Computed values

Ti2FeO5 in Cmcm, no. 63 was studied in HSE06 (remark: doubtful), where its calculated widest DOS gap near the Fermi level EF equals 1.739 eV.
Within DD-r2SCANH, a Pb atom occupying a Ba lattice site (Pb_{Ba}) in Sr3BaO4 in Cmmm, no. 65 (sublattice concentration 1/4) is found to have a calculated widest DOS gap near the Fermi level EF of 4.721 eV and a calculated energy gap between occupied and unoccupied states of 4.721 eV.